Simulation summary

| crystal | symmetry | method | result |
|---|---|---|---|
| hexagonal Ca$_{6}$GaSn$_{2}$ | No. 189 | r²SCAN | interband ε2 (0.5 eV) 1.2; interband ε2 (0.75 eV) 2.8; interband ε2 (1 eV) 6.4; interband ε2 (1.25 eV) 22; interband ε2 (1.5 eV) 22; interband ε2 (2 eV) 20 |
| tetragonal Sc$_{3}$Ir$_{5}$B$_{2}$ | No. 127 | r²SCAN | volume 14 Å³ per atom |
| LiBaScS3 | Cmcm | r²SCAN | mean electron effective mass 0.58 electron masses |
| monoclinic Cs$_{5}$RbF$_{6}$ | No. 12 | r²SCAN | mean Bader basin volume (Cs) 35.8 Å³; mean Bader basin volume (Rb) 27.4 Å³; mean Bader basin volume (F) 18.2 Å³ |
| monoclinic Cs$_{2}$RbNpBr$_{6}$ | No. 14 | r2SCAN+rVV10 | formation energy -2.0 eV per atom |
| hexagonal CaZrSe$_{3}$ | No. 194 | r2SCAN+rVV10 | density 4.60 g/cm³ |
| orthorhombic Sc$_{3}$Pt$_{4}$In | No. 51 | r²SCAN | plasma frequency 5.49 eV; rms Fermi velocity 6.67 ×10⁵ m/s; resistivity times mean free path 11.4 ×10⁻¹⁶ Ω m²; lowest plasma frequency 4.96 eV; highest plasma frequency 6.32 eV; resistivity times mean free path along best axis 8.60 ×10⁻¹⁶ Ω m² |
| orthorhombic Zr$_{4}$FeN$_{2}$ | No. 63 | r²SCAN | bulk modulus 174 GPa |
| trigonal Pr$_{2}$SmN$_{3}$ | No. 164 | r²SCAN | distance to the next valence band 0.00 eV |
| La3Te2S | C2/m | r2SCAN+rVV10 | states at Fermi level with spin-orbit coupling 0.43 per eV per atom |
| Ca5GaAl4Si5 | P-6m2 | r²SCAN | reflectance (450 nm) 44 %; reflectance (550 nm) 39 %; reflectance (633 nm) 37 %; reflectance (650 nm) 36 % |
| cubic Sr$_{3}$Pt$_{4}$Ga$_{4}$ | No. 217 | r²SCAN | formation energy -0.9 eV per atom |